Calculated properties

Compound  Space group  Method  Remark  E_form [eV/atom]
monoclinic Nb2 S6 Se4 Sn3  Cm, monoclinic  MS2  doubtful: it includes the strain energy of another functional's geometry  -0.6